| formula | space group | case | theory | remark | electron band mass [m_0] |
|---|---|---|---|---|---|
| Sr2CoNbO6 | Fm-3m, #225 | - | LDA (VWN) | doubtful | 0.46 |
| pyrite-type SiN2 | - | - | mBJ | - | 0.63 |
| Sr2BiSbO6 | R-3 | at 4 GPa | r2SCAN meta-GGA | - | 0.48 |
| Mg2GaSbN4 | Pmn2_1, #31 | - | r2SCAN meta-GGA | - | 0.19 |
| TiSn3S7Se | R3m, #160 | uniaxial [0001] strain of +1% | WC | - | 0.64 |
| zincblende magnesium selenide | - | shear strain of +2.25% between the [001] and [110] directions | PBEsol+D3 | - | 0.19 |
| In4Al3As4P3 | R3m | at 6 GPa | DFT (PBEsol) | - | 0.36 |
| Mg7S5Se2 | R-3m | -2.4% biaxial strain in the (0001) plane | r2SCAN meta-GGA | - | 0.34 |